The (10-10) surface of wurtzite GaAs in P63mc (6.9 Å film) was studied in PBEsol, where its ionization potential equals 5.0 eV. Measurements on GaAs (F-43m) find an ionisation energy of 5.5 eV (sum of gap and electron affinity).
A neutral N vacancy (next to 3 Ge and 1 Mg) in MgGeN2 in P3m1 (under +2% of biaxial strain in the (0001) plane (on the ordered crystal's own axes), 36-atom cell, from the pure elements) was studied in PBE (remark: doubtful: it includes the strain energy of another functional's geometry), where its defect formation enthalpy ΔHf equals 2.3 eV.
Al4P3As in R3m was studied in MACE-MPA-0 (machine-learned potential), where its single-crystal elastic constant C44 equals 36.97 GPa.
Within PET-OMat-S (machine-learned potential), the (100) surface of FeNiB2 in Pmn21 (6.1 Å film) is found to have a surface energy γ of 2.8 J m-2.
rock-salt HfC in Fm-3m was studied in PBE+rVV10L, where its average DOS within approximately ±0.4 eV of the Fermi level equals 0.145 states/eV per atom.
Sb2NbVO10 in Pm was studied in revPBE (remark: doubtful: it includes the strain energy of another functional's geometry), where its E_form equals -1.6 eV per atom.
A gallium substitutional on silicon (Ga_Si) (site 1 of 2) in TaSiC2 in P3m1 (1 out of 8) was studied in PBE, where its average DOS within approximately ±0.4 eV of the Fermi level equals 0.215 states/eV per atom.
A neutral titanium monovacancy (V_Ti) in ordered Hf0.5Ti0.5Si in Pmn21 (32-site supercell, all Δμ = 0 relative to the elemental phases) was studied in PET-OMAD-S (machine-learned potential), where its defect formation enthalpy ΔHf equals 3.1 eV.
InGaAl2O6 in R3 was studied in PBE+D3(BJ), where its average electron effective mass equals 0.30 m0.
the (001) TiGeSi surface in C2/c (6.5 Å slab) was studied in PBE, where its surface energy γ equals 1.7 J m-2.
Within PW91, a (111)-oriented film of CoSi2 (cobalt disilicide) (~12 Å thick, outermost Si replaced by Ti) (remark: doubtful) is found to have an average DOS within approximately ±0.2 eV of the Fermi level of 0.773 states/eV per atom.
Within PBE, the (100) Ni2Cu5 surface in C2/m (4.0 Å slab) is found to have a work function of 4.6 eV.
Within PET-MAD-S 1.6 (machine-learned potential), SnGeBiSb3Te8 in Cm (remark: doubtful: it includes the strain energy of another functional's geometry) is found to have an E_mix (ref. SnGeBi4Te8 and SnGeSb4Te8, both Cm) of 1.045 meV/atom.
A neutral O vacancy (next to 1 Ge and 2 Sn) in Sn2SiGeO8 in Immm (24-atom cell) was studied in PBE, where its mean outward relaxation of the nearest neighbours around the defect equals -0.071 Å and its largest displacement of a host atom equals 0.092 Å.
Pt2Se2TeS in Pm was studied in r²SCAN, where its average DOS within approximately ±0.4 eV of the Fermi level equals 0.235 states/eV per atom.
the (110) CuAu-type NiPt surface (7.6 Å slab) was studied in PBEsol, where its average nearest-neighbour interatomic distance equals 2.555 Å, its distance between the top and bottom atomic planes of the slab equals 5.630 Å and its minimum nearest-neighbour distance equals 2.540 Å.
Within PBE, LiCuIn2Te4 in I-4 is found to have a theoretical energy gap of 0.7 eV.
Within r²SCAN, Y2ScAlO6 in R3 is found to have an average electron effective mass of 1.68 m0.
A 2D form of arsenolamprite (arsenic) (3 ML) was studied in PBE+D3(BJ), where its work function equals 4.2 eV. Experiment gives As (R-3m) a work function of 4.79 eV (photoelectric).
A neutral lanthanum-on-gallium antisite (La_Ga) in La2GaAl2As in Imm2 (30-site supercell, all Δμ = 0 relative to the elemental phases) was studied in PET-OMAD-S (machine-learned potential), where its defect formation enthalpy ΔHf equals 1.8 eV.
Within PBE+D3(BJ), a sheet of γ-InSe in R3m (2 layers) is found to have an ionization potential of 5.6 eV.
Ga3Al3As3SbP2 in P31m was studied in r²SCAN, where its average volume per atom equals 23 Å³ per atom.
Si2GeC in P-4m2 was studied in LDA (remark: doubtful: the cell and its end members may not have kept one structure), where its E_mix (ref. SiGe and SiC, both F-43m) equals 409.6 meV/atom.
Within r²SCAN, the (11-20) surface of wurtzite InN in P63mc (10.7 Å film) is found to have an ionization potential of 5.4 eV.
ordered In0.5Al0.375Ga0.125N in Pm was studied in LDA, where its average volume per atom equals 13 Å³ per atom.
Within PBEsol, hcp zinc in P63/mmc is found to have a cell parameter a of 2.586 Å, a c-axis length of 4.910 Å, a calculated density of 7.636 g cm⁻³, an average nearest-neighbour interatomic distance of 2.586 Å and a minimum nearest-neighbour distance of 2.586 Å. Experimentally, it has a = 2.66, c = 4.94 Å (hexagonal) and a density of 7.1 g/cm³ (hexagonal).
Within GLLB-SC, a 2D form of ordered GeTe0.5Se0.5 in Pmc21 (1L nanosheet) is found to have a direction-averaged hole mass mh (harmonic mean) of 0.209 m0.
A neutral silicon monovacancy (V_Si) (next to 4 Co) in Co2NiSi6 in I4/mmm (45-site supercell, all Δμ = 0 relative to the elemental phases) was studied in MACE-MPA-0 (machine-learned potential), where its defect formation enthalpy ΔHf equals 2.0 eV.
Cd2In2O5 in P-3m1 was studied in SevenNet-0+D3(BJ) (machine-learned potential), where its average volume per atom equals 13 Å³ per atom.
HfGeO4 (hafnium germanate) in I-4m2 was studied in PBE, where its cell parameter a equals 3.849 Å, its c-axis length equals 10.21 Å, its calculated density equals 6.923 g cm⁻³, its average nearest-neighbour interatomic distance equals 1.948 Å and its minimum nearest-neighbour distance equals 1.909 Å.
Within PBE, the (001) surface of stishovite (SiO2) in P42/mnm (4.0 Å film) (remark: doubtful: it includes the strain energy of another functional's geometry) is found to have a surface energy γ of 2.8 J m-2. Experimentally, SiO2 (amorphous) has a mean surface energy of 0.259 J/m² (296 K, heat of solution).
Within PBE, the (11-20) ordered K0.8Na0.2Cl surface in R-3m (8.8 Å slab) is found to have an average nearest-neighbour interatomic distance of 2.976 Å, a distance between the top and bottom atomic planes of the slab of 6.747 Å and a minimum nearest-neighbour distance of 2.700 Å.